First-principles data

compound, space group, system, method, remark, result
monoclinic IGZO, #10, "hafnium substitutional on indium neighboring a native oxygen interstitial, Ga and Zn ordered in rows, charge 0, spin 1/2, on the In site with 6 O at a mean 2.19 Å, about Cs symmetry", DFT-HSE06, this charge is never the stable one, total spin-up minus spin-down population of the Ga atoms 0.00 electrons; total spin-up minus spin-down population of the Hf atoms -0.02 electrons; total spin-up minus spin-down population of the In atoms -0.01 electrons; total spin-up minus spin-down population of the O atoms 1.03 electrons; total spin-up minus spin-down population of the Zn atoms -0.01 electrons
gallium(III) nitride, -, "manganese substitutional on gallium, charge -1, spin 5/2, about C3v symmetry", PBEsol on HSE06 geometries, -, total spin-up minus spin-down population of the Ga atoms 0.18 electrons; total spin-up minus spin-down population of the Mn atoms 4.34 electrons; total spin-up minus spin-down population of the N atoms 0.48 electrons
β-gallium(III) oxide, #12, "nitrogen in an interstitial position, charge 0, spin 1/2, about C1 symmetry", DD-PBE0 on HSE06 geometries, -, total spin-up minus spin-down population of the Ga atoms 0.02 electrons; total spin-up minus spin-down population of the N atoms 0.67 electrons; total spin-up minus spin-down population of the O atoms 0.30 electrons